Calculated properties

Within r²SCAN+rVV10, GaAgIBr3 [No. 1] is found to have an occupied I 5p band center relative to the valence band maximum of -1.49 eV, a 4p-projected electron count per Br site in the occupied bands of 5.3 and an occupied Br 4p band center relative to the valence band maximum of -2.15 eV.
Within r²SCAN+U+rVV10, Mn2SrTl3Cl9 [No. 164] is found to have an occupied Cl 3p band center relative to the valence band maximum of -1.89 eV.
Ga4MnMgSe8 [No. 81] was studied in r²SCAN+rVV10, where its occupied Se 4p band center relative to the valence band maximum equals -2.25 eV.
NpRbCl5 [No. 15] was studied in r²SCAN+U, where its occupied Cl 3p band center relative to the valence band maximum equals -1.64 eV.
Within r²SCAN+rVV10, ThCuRbTe3 [No. 63] is found to have an occupied Th 5f band center relative to the valence band maximum of -1.18 eV, a 5s-projected electron count per Te site in the occupied bands of 1.7, an occupied Te 5s band center relative to the valence band maximum of -10.47 eV, a 5p-projected electron count per Te site in the occupied bands of 4.6 and an occupied Te 5p band center relative to the valence band maximum of -2.09 eV.
Ga2Te2Se [No. 9] was studied in r²SCAN+rVV10, where its occupied Te 5p band center relative to the valence band maximum equals -2.82 eV, its 4p-projected electron count per Se site in the occupied bands equals 4.4 and its occupied Se 4p band center relative to the valence band maximum equals -3.69 eV.
Sn4Li3CsBr12 [No. 204] was studied in r²SCAN+rVV10, where its occupied Br 4p band center relative to the valence band maximum equals -3.27 eV.
Within r²SCAN+rVV10, U3SrRb4S12 [No. 229] is found to have an occupied S 3p band center relative to the valence band maximum of -2.03 eV.
CeSrRb2Br8 [No. 10] was studied in r²SCAN+rVV10, where its occupied Br 4p band center relative to the valence band maximum equals -1.35 eV.
Within r²SCAN+rVV10, Cs5GeP3 [No. 62] is found to have an occupied P 3p band center relative to the valence band maximum of -1.18 eV.
In2Rb3I5 [No. 12] was studied in r²SCAN+rVV10, where its occupied I 5p band center relative to the valence band maximum equals -1.86 eV.
Cs3SbS3 [No. 198] was studied in r²SCAN+rVV10, where its occupied S 3p band center relative to the valence band maximum equals -1.19 eV.